Calculated properties

Compound & System & Functional & Remark & Result \\
\hline
a-Si$_2$N$_2$O slab carrying 1.7 NH$_2$, 3.4 OH and 3.4 NH per nm² of surface & etch step (*NH)(*O)SiF2 + HCl(g) → (*O)SiClF2···*NH2 (HCl adding across the Si-N back bond; once the site has reacted with 1 HF), reactant geometry at the Si center: r(Si-F) = 1.58, 1.60 Å, r(Si-O) = 1.62 Å, r(Si-N) = 1.68 Å, in-plane cell area 1.18 nm² & RPBE//r²SCAN+rVV10 & r2SCAN+rVV10 missed its lab check on barriers; a higher saddle may lie on the way; a lower path may exist; its edge-sharing tetrahedra may be unusually reactive; one patch of a glass that a learned potential made; one site of one small amorphous model; other bonds change too; the saddle covers only a later part of the step; the surface is metastable, as it has a lower form & activation energy barrier with the start of the path taken as zero 0.71 eV; E(TS) − E(separated reactants) 0.42 eV \\
fluorinated anatase TiO2(101), with 10.3 F per nm² & ligand transfer F* + SiCl2(CH3)2 → Cl* + SiFCl(CH3)2, which hands Cl to a top Ti atom (originally bonded to 4 O and 2 F), 1.16 nm² cell & rev-vdW-DF2//r²SCAN+rVV10 & r2SCAN+rVV10 missed its lab check on barriers & E(TS) − E(adsorbed state) 1.26 eV; energy of the transition state relative to the isolated reactants 0.96 eV; reverse activation energy from the adsorbed products 0.69 eV \\